Calculated properties

According to transition-state theory on optB88-vdW//r²SCAN+rVV10 (no better than guessing on published processes), the initial uptake of bis(ethylcyclopentadienyl)ruthenium after the inhibitor aniline (100 Pa; a layer with a one-molecule gap in each cell wherever it stays) on wurtzite CoO(0001) with 5.7 bridging OH per nm² (a model of cobalt's native oxide) versus methylated amorphous SiO2 (a model of SiOCH), with 2.8 Si-CH3 and 1.4 OH per nm² (10 Pa precursor partial pressure) (remark: r2SCAN+rVV10 missed its lab check on sticking probabilities; first steps on ideal surfaces, not a film's selectivity; one patch of a glass that a learned potential made; the limits are for a further step that takes 1 s or no time; the slab may have a lower form; this approach missed its lab check on selectivity; this method nearly closes the oxide's gap; uptake on SiOCH is rough; uptake on oxidised Co is rough) has a lower limit of log10(uptake rate on oxidized Co / uptake rate on SiOCH) at 150 °C of -4.0 and an upper bound on log10(rox-Co/r_SiOCH) at 150 °C of 18.1.